Computed values

- amorphous Ni50Ta50: DFT (r2SCAN) (remark: not checked against measurements; a learned potential made the glass) density 13.91 g/cm³, rough bulk modulus 230 GPa
- a-Ru₃₆Mo₅₄N₁₀, melt-and-quench method: DFT-PBEsol (remark: a learned potential made the glass) density 10.6 g/cm³
- crystalline MoSF₄, chain structure, space group Pca21, 24 formula units per primitive cell: rev-vdW-DF2 (remark: the volume may be wrong, to judge by measurements) density 3.102 g/cm³, shortest lattice constant 8.393 Å, middle lattice constant 11.127 Å, longest lattice constant 28.065 Å
- RuAl (Pm-3m), randomly placed Ti atoms on Al sites, Al-site fraction 6%, overall site fraction 2.8/100: DFT-PBEsol density 8.09 g/cm³, volume change from the perfect crystal with as many sites (uncertain by 0.5 points or more) 0.5 %
- tetragonal P42/nmc HfO₂ with Mg and Nb substituting 3.12% and 6.25% of the cations, respectively, 0 GPa, Hf₂₉Nb₂MgO₆₄ quasirandom supercell, single configuration: r2SCAN+rVV10 density 10.097 g/cm³
- Al (Fm-3m), randomly placed Ta atoms on Al sites, defect-to-lattice-site ratio 2.9:100: DFT-PBEsol density 3.23 g/cm³, volume change from the perfect crystal with as many sites (uncertain by 0.5 points or more) -0.2 %
- NiSi (Pnma), randomly placed Mo atoms on Ni sites, Ni-site fraction 6%, overall site fraction 3.1/100: DFT-PBEsol (remark: a cell changed shape, which a film might not allow) density 6.14 g/cm³, volume change from the perfect crystal with as many sites (uncertain by 0.5 points or more) 1.8 %
- monoclinic (P21/c) ZrO2 with Al on 12.5% of the cation sites and compensating vacancies on 3.12% of the O sites, clamped to the polar phase's (111) plane at +2% biaxial strain, in its own lowest orientation, one quasi-random Zr28Al4O62 cell: r2SCAN+rVV10 density 5.653 g/cm³, effective polar phonon frequency 336 cm-1